Calculated properties

Task: estimate the transition-state theory on r²SCAN+rVV10 result for the reaction O-VO(OiPr)2* → O-VO(OH)(OiPr)* + MeCH=CH2 (alkene elimination; following O-H* + VO(OiPr)3 → O-VO(OiPr)2* + iPrOH; the grafted V is bonded to one O of the surface) on α-cristobalite SiO₂(101) with 4.9 single Si-OH groups per nm² (surface cell area 1.63 nm²) (remark: not checked against measurements).
Answer: lg(k/s⁻¹) at 100 °C -9.2, lg(k/s⁻¹) at 200 °C -4.4, lg(k/s⁻¹) at 300 °C -1.2 and lg(k/s⁻¹) at 400 °C 1.0